Calculated properties

Ag1 Ca1 Ga1 S1 Se2 (space group P1, triclinic) by r²SCAN → mh* (harmonic average over directions) 1.086 m0
C1 Sn7 (space group Pmm2, orthorhombic), +1.5% axial strain along [001] at fixed cross-section by GGA-PBEsol → softest optical mode frequency at q = 0 (negative if unstable) 32.88 1/cm